{"formula": "Zn2Sn", "sg": "Imm2", "xc": "r²SCAN", "color coordinate L*": 89, "CIE a*": 0.00, "b* coordinate in CIELAB colour space": -1, "chroma in the CIE L*a*b* colour space": 1}
{"formula": "NiCu2Zn", "sg": "C2/m", "xc": "r²SCAN", "color coordinate L*": 82, "CIE a*": 0.00, "b* coordinate in CIELAB colour space": 4, "chroma in the CIE L*a*b* colour space": 4}